First-principles data

silicon (001) (clean, 2x1 reconstruction), band of the wag of AsH2 bonded to Si (one mode per cell) at the reacting site after the step AsH3(g) → AsH2* + H* (at neighbouring atoms of two dimers in one row (bare Si and bare Ge)), 2.4 nm² surface cell by r2SCAN+rVV10 (remark: not checked against measurements; this method's intensities are noisy on Si and Ge, and weak ones by twofold or more; the product may have lower forms) → out-of-plane IR intensity per cell 5.6 km/mol
amorphous SiO2 with a surface OH density of 4.1 nm⁻², band of the bend of OH bonded to Si (mixed with the Si-O stretch of OH bonded to Si; motion of the slab's own bonds; the lower in wavenumber of 2 such; one mode per cell) at the reacting site before the step O-SiHCl2* + H2O → O-SiHCl(OH)* + HCl (earlier: SiHCl3 binds at O-H and loses Cl as HCl), 1.5 nm² surface cell by DFT (PBEsol) (remark: not checked against measurements; one small patch, and a learned potential made the glass) → out-of-plane IR intensity per cell 2.1 km/mol
Ge(111) with a full monolayer of H in on-top sites, band of the Ge-H stretch of GeH bonded to three Ge (one mode per cell) at the reacting site before the step Ge-H* + HfCl4 → Ge-HfCl3* + HCl, 1.2 nm² surface cell by r2SCAN+rVV10 (remark: not checked against measurements; this method's intensities are noisy on Si and Ge, and weak ones by twofold or more) → out-of-plane IR intensity per cell 28 km/mol
hydroxylated α-Al2O3(0001), with 15.3 bridging OH per nm², band of the O-H stretch of OH bonded to two Al (the higher in wavenumber of 2 such; 2 modes per cell) at the reacting site before the step O-H* + SiH2Cl2 → O-SiH2Cl* + HCl, 1.4 nm² cell by DFT (PBEsol) (remark: not checked against measurements; rough, from few k-points) → in-plane IR intensity per cell (x + y) 10 km/mol
β-Si3N4(0001) with 6.0 NH2 and 6.0 NH per nm², band of the antisymmetric N-H stretch of weakly hydrogen-bonded NH2 bonded to Hf and Si (one mode per cell) at the reacting site before the step N-HfCl3* + NH3 → N-HfCl2(NH2)* + HCl (earlier: HfCl4 binds at N-H and loses Cl as HCl), 1.5 nm² cell by DFT (PBEsol) (remark: not checked against measurements; rough, from few k-points) → in-plane IR intensity per cell (x + y) 140 km/mol
hydroxylated monoclinic HfO2(-111), with 2.3 terminal OH and 2.3 bridging OH per nm², band of the skeletal bend at Hf bonded to seven O (mixed with the symmetric Hf-O stretch of OH bonded to two Hf; skeletal bend at Hf bonded to two Cl and four O; 2 modes per cell) at the reacting site after the step O-HfCl3* + H2O → O-HfCl2(OH)* + HCl (earlier: HfCl4 binds at O-H and loses Cl as HCl), 1.3 nm² cell by rev-vdW-DF2 (remark: not checked against measurements; the product may have lower forms; less sure, as it couples to atoms that were held) → out-of-plane IR intensity per cell 13 km/mol
clean AlN(10-10), band of the N-H stretch of NH bonded to Al and N (one mode per cell) at the reacting site after the step N2H4(g) → N2H3* + H* (at two bonded surface atoms (bare Al and bare N)), 1.2 nm² surface cell by r2SCAN+rVV10 (remark: not checked against measurements; the product may have lower forms) → out-of-plane IR intensity per cell 0.2 km/mol